Simulation summary

Formula & Space group & System & observed & Method & Remark & Result \\
\hline
Al3NPSb & Cm & (010) slab, film thickness 5.4 Å & - & PBEsol & - & surface energy γ 0.80 J/m2 \\
AlBNP & P3m1 & - & - & HSE06@PBE & - & calculated energy band gap 2.13 eV \\
Al4GeO8 & C2/m & - & Al4GeO8 (phase not stated): density = 3.63 g/cm³ & r2SCAN & - & cell parameter a 11.71 Å; b 2.913 Å; c-axis length 9.144 Å; ρ 3.989 g/cc; average nearest-neighbor distance 1.794 Å; lattice parameter β (conventional cell) 124.6 ° \\
SnSi4Ge2C3 & Cm & - & - & r2SCAN & doubtful: it includes the strain energy of another functional's geometry & E_f 0.24 eV per atom \\
Mg3Zn3GaAl3O12 & Cm & - & - & PBE & - & electron band mass 0.29 m_0 \\
intermetallic AgPdAl2 & Fm-3m & point defect V_Al×, 32-site supercell, all Δμ = 0 relative to the elemental phases & - & AM05 & doubtful: it includes the strain energy of another functional's geometry & E_form 0.89 eV \\
Ge5SiC2 & P3m1 & point defect Ga_Ge (next to 3 Ge and 1 Si), substitution level 1/20 & - & r2SCAN+rVV10 & - & D(E) averaged from about 0.4 eV below to about 0.4 eV above EF 0.125 states/eV per atom \\
ZrTaB2 (zirconium tantalum boride) & R-3m & - & - & optB88-vdW & - & D(E) averaged from about 0.4 eV below to about 0.4 eV above EF 0.347 states/eV per atom \\
LaNiSi2 (lanthanum nickel silicide) & Cmcm & (001) slab, film thickness 4.1 Å & - & MACE-MPA-0 (machine-learned potential) & - & surface energy γ 1.21 J/m2 \\
alpha-PbO2-type germanium(IV) oxide & Pbcn & (010) slab, film thickness 8.1 Å & - & PBE0@PBE & - & ionization energy 9.50 eV \\
InGaAl2O6 & Cm & - & - & PBE & - & atomic volume 11.3 A^3/atom \\
Cd3SSe2 & P-3m1 & point defect Se_S×, supercell of 24 atoms & - & PBEsol & - & D(E) averaged from about 0.4 eV below to about 0.4 eV above EF 0.159 states/eV per atom \\